DFT results

ωB97M-V/SMD//B3LYP-D4 run on the transition state in the aqueous cleavage of the Hf-O bond of Hf(OH)F2-OHf(OH)3 (a cluster model of HfO2) by acid hydrolysis with H3O⁺, 3 further explicit waters, etchant at 1 mol/L, hydrolysis; at this point: Hf-O breaks finished: Hf-O Wiberg bond order (bond to the leaving group) = 0.05, intrinsic atomic orbital charge on the central Hf = 1.90 e, intrinsic atomic orbital charge on the leaving O = -0.84 e